Computed values

With rVV10, we obtain for HfZrS2Te2 in #10 an E_form of -1.23 eV atom⁻¹.
With BEEF-vdW, we obtain for S substituting for As in Ga6P4AsSb in Pm (1 in 4) (remark: doubtful: it includes the strain energy of another functional's geometry) a substitution energy E_sub of 0.03 eV.
Calculations on a V_Sc× center (site 2 of 4) in YSc4AlN6 (yttrium scandium aluminum nitride) in #6 (24-atom cell) with AM05 (remark: doubtful: the moment doesn't fit the electron count, so bands are partly filled on this k-mesh) yield a M_tot per cell of 0.633 μB and a highest spin moment of any atom of 0.162 μB.
Calculations on BeZn2STe2 in #186 with DFT (PBEsol) yield a cell volume per atom of 23.0 Å³/atom.
With r2SCAN+rVV10+SOC, we obtain for a Cu_In center (site 3 of 3) in In7Te10 (indium telluride) in #155 (1 in 14) (remark: doubtful: it includes the strain energy of another functional's geometry) a substitution energy E_sub of 1.44 eV.
With MVS, we obtain for a Nb_Si center in Mg2SiO4 in #36 (1 in 6) a M_tot per cell of 1.001 μB and a highest spin moment of any atom of 0.723 μB.
Calculations on a Sr_Na center in cubic NaO3Cl (1 in 8) with TASK yield a M_tot per cell of 0.986 μB and a highest spin moment of any atom of 0.104 μB.
With HSE12s, we obtain for the (110) surface of MgAg2Cu in Fm-3m (6.7 Å film) (remark: doubtful: the k-mesh, or the interpolation on it, may be too coarse) a WF of 4.08 eV.
With WC, we obtain for intermetallic Pt3In(0001) in #194 (4.6 Å film) a WF of 5.13 eV.
With DFT (r2SCAN), we obtain for the (100) surface of In4AlP4Sb in I-4m2 (4.2 Å film) a theoretical Eg^dir of 1.220 eV.
Calculations on the (110) surface plane of Co3AlSi5 (cobalt aluminum silicide) in #15 (9.7 Å film) with DFT (r2SCAN) yield a N(E) within ~0.2 eV of EF of 0.542 states/eV per atom.
With DFT (PBEsol), we obtain for a neutral O interstitial in Ga7AlAs2Sb6 in Cm (32-atom cell) a theoretical energy separation between the highest filled and lowest empty states of 0.154 eV.
With DFT (PBEsol), we obtain for intermetallic LaAgGa2 in #63 an E_form of -0.53 eV atom⁻¹.
With DFT (r2SCAN), we obtain for intermetallic Hf3NbV8 in #8 a N(E) within ~0.4 eV of EF of 1.759 states/eV per atom.
With SOGGA, we obtain for Mn2FeGe3 in Cmmm a total magnetic moment per atom of 0.90 μ_B/atom.
Calculations on intermetallic CoCu5Pd3 in #44 with r2SCAN-L yield a total magnetic moment per atom of 0.22 μ_B/atom.
Calculations on Yb2O2Se in #164 with M11 yield an onset of the high-absorption region (α ≥ 10/μm) of 9.199 eV, an optical reflectance for 589 nm light of 10.02 %, a refractive index at a wavelength of 589 nm of 1.926, an extinction coefficient at 589 nm of 0.000, a refractive index at a wavelength of 193 nm of 2.133 and an extinction coefficient at 193 nm of 0.000.
Calculations on a two-dimensional (2D) nanosheet of CuNb2Se6 (copper niobium selenide) in #12 (2 layers) with r2SCAN+D3(BJ) yield a WF of 5.21 eV.
With DFT (r2SCAN), we obtain for the (001) surface plane of VB3 (vanadium boride) in #12 (11.0 Å film) a WF of 4.38 eV.
Calculations on P substituting for S (next to 1 Mn and 2 Ni) in a sheet of MnNiS4 (1 in 24) with hybrid DFT (HSE06) yield a M_tot per cell of 19 μB and a highest spin moment of any atom of 3.393 μB.
With OFR2, we obtain for intermetallic TaMoWAl in #139 a N(E) within ~0.4 eV of EF of 0.877 states/eV per atom and a formation energy referenced to the P4/mmm phases of Ta2WAl and Mo2WAl of 49.62 meV atom⁻¹.
With DFT (r2SCAN), we obtain for Sc3O (scandium oxide) in #167 an a of 5.640 angstrom and a unit-cell parameter c of 15.49 angstrom.
With DFT-LDA, we obtain for intermetallic Ba2In(010) in #62 (11.7 Å film) a WF of 2.63 eV.
Calculations on Al2B2PSbAs2 in #1 with PET-MAD-S 1.6 (machine-learned potential) yield an aggregate compressional wave velocity VP of 6.034 km/s, a vt (polycrystal) of 3.576 km/s and a Debye temperature ΘD from the average sound velocity of 444.0 K.
Calculations on a neutral O interstitial in Ga5N4As in R3m (30-atom cell, from the pure elements) with DFT (PBEsol) (remark: doubtful: a reported test of magnetic order or of stability may not show what is said of it) yield a formation enthalpy of -2.00 eV.
With hybrid DFT (HSE06), we obtain for Y3RhPd2InSn2(010) in #38 (19.9 Å film) a theoretical band gap of 0.00 eV.
With vdW-DF-cx, we obtain for a Te_Ca× center (site 2 of 2) in Ca3Sb2S4Te2 in #12 (33-atom cell, from the pure elements) (remark: doubtful: it includes the strain energy of another functional's geometry) a formation enthalpy of 5.89 eV.
With DFT (PBEsol), we obtain for intermetallic Ru2IrCo4 in #160 an E_form of 0.15 eV atom⁻¹.
With DFT-LDA, we obtain for the (010) surface of YTaIr2Sb2 in Pmn21 (9.0 Å film) (remark: doubtful: the gap is so narrow that the bands may be crossed or inverted) a theoretical band gap of 0.02 eV.
Calculations on a neutral P-on-Pd antisite in BaPdCu5P2 in P4/mmm (36-atom cell, from the pure elements) with DFT (PBEsol) yield a formation enthalpy of -0.46 eV.
With HISS+SOC, we obtain for Cs2RuO2Cl4(100) in #139 (14.5 Å film) (remark: doubtful: it includes the strain energy of another functional's geometry) an E_surf of 0.07 J/m².
With hybrid DFT (HSE06), we obtain for Cs2PdI2Cl4(100) in #139 (8.0 Å film) an average nearest-neighbor distance of 2.670 angstrom, a vertical distance between the film's topmost and bottommost nuclei of 6.751 angstrom and a shortest interatomic contact of 2.301 angstrom.